formula, symmetry, system, theory, remark, isotropic component of the aluminum-27 hyperfine interaction [MHz], ²⁷Al anisotropic hyperfine constant b (A∥ = a + 2b) [MHz]
wurtzite AlN, "P6_3mc, No. 186", "germanium-zirconium pair (Ge_Al–Zr_Al), charge -1, spin 1/2, about Cs symmetry, nucleus: Al with 4 N at 1.85 to 1.90 Å, 3.34 Å from the atom with the most spin, mean of 2 alike", PBEsol on HSE06 geometries, the isotropic part lacks core polarization, 23.8, 1.34
corundum (Al2O3), -, "zinc-vacancy pair (Zn_Al–V_Al), charge -2, spin 1, about C1 symmetry, nucleus: Al with 6 O at 1.80 to 2.06 Å, 1.87 Å from the atom with the most spin", DD-PBE0 on HSE06 geometries, the isotropic part lacks core polarization, -9.81, 0.60
C, "Fd-3m, No. 227", "aluminum-magnesium pair (Al_C–Mg_C), charge +1, spin 1, about C3v symmetry, nucleus: Al with 9 C at 1.78 to 2.11 Å and 1 Mg at 2.12 Å, part of the defect, 3.63 Å from the atom with the most spin", DFT-HSE06, the isotropic part lacks core polarization, -4.94, 0.03
wurtzite GaN, P63mc, "Al on Ga's site next to Li on Ga's site, charge -1, spin 1/2, about C1 symmetry, nucleus: Al with 4 N at 1.83 to 1.92 Å, part of the defect, 3.87 Å from the atom with the most spin", DFT-HSE06, the isotropic part lacks core polarization, -1.09, 0.31
zircon-type HfSiO4, -, "aluminum-titanium pair (Al_Si–Ti_Hf), charge 0, spin 1/2, about Cs symmetry, nucleus: Al with 4 O at 1.70 to 1.83 Å, part of the defect, 1.83 Å from the atom with the most spin", DD-PBE0 on HSE06 geometries, the isotropic part lacks core polarization, -21.1, 1.46
bixbyite In2O3, -, "aluminum-aluminum pair (Al_In–Al_In), charge +1, spin 1/2, on the In site with 6 O at a mean 2.18 Å and the In site with 6 O at a mean 2.19 Å, about C1 symmetry, nucleus: Al with 6 O at 1.88 to 2.13 Å, part of the defect, 1.88 Å from the atom with the most spin", r2SCAN on HSE06 geometries, the isotropic part lacks core polarization, -24.1, 0.79
β-Ga2O3, C2/m, "Al on Ga's site next to Fe on Ga's site, charge 0, spin 5/2, on the Ga site with 6 O at a mean 2.00 Å and the Ga site with 6 O at a mean 2.00 Å, about C1 symmetry, nucleus: Al with 6 O at 1.89 to 2.00 Å, part of the defect, 3.03 Å from the atom with the most spin", DFT-HSE06, the isotropic part lacks core polarization, 1.10, 0.73